| compound | space group | system | functional | volume [Å³/atom] |
|---|---|---|---|---|
| ReRu3 | P6_3/mmc | ε_biax = +1.5% in the (10-10) plane | PBEsol | 13.9 |